formula & symmetry & theory & result \\
\hline
ZrIrPdZn & No. 119 & DFT-r2SCAN & elastic shear modulus 67.2 GPa; Young's modulus E 180 GPa; ν 0.34; calculated density 11.9 g/cm³; bulk modulus under hydrostatic loading 188 GPa; universal anisotropy 0.98 \\
NiIrZnSn & No. 216 & DFT-r2SCAN & volume-normalised absorption cross-section of a small spherical particle in water over 400–700 nm 20 μm²/μm³; volume-normalised absorption cross-section of a small spherical particle in water over 700–1350 nm 8.1 μm²/μm³ \\
Mg2Sb & P4/nmm & DFT-r2SCAN & Mg–Sb nearest-neighbor distance 2.91 Å \\
NiPt & No. 187 & DFT-r2SCAN & Vzz(Ni) 3.71 ×10²¹ V/m²; nickel electric field gradient (EFG) asymmetry parameter 0.00; absolute value of eQV_zz/h at the nickel nucleus 14.5 MHz; Ni NQR frequency ν_NQR (highest line) 7.27 MHz \\